Computed values

* V_O with added N near the a-SiO2/a-InGaZnO4 interface (model 2), 1.2 Å into the amorphous InGaZnO4 from interface 1: HSE06 hybrid DFT (remark: one site in one model; the defect moves or rebonds away from this site; a nearby site is lower; a lower state of another sort isn't counted; a lower structure may be missing; its depth differs with its charge; not checked against measurements) Eb(N) at constant q = +2 (vs. free N atom, Eb > 0 means bound) 1.53 eV